Calculated properties

1. VLiCs2S4 in Fddd: r2SCAN+rVV10 distance to the next valence band 0.00 eV
2. Au4LaCa2Sr in R-3m: DFT (r2SCAN) daylight through a 10 nm film 64 %, width of hyperbolic range 0.00 eV, mean interband ε2 from 800 to 2500 nm 24